{"compound": "cubic perovskite SrTaO₃", "method": "PBE", "volume [Å³/atom]": 13}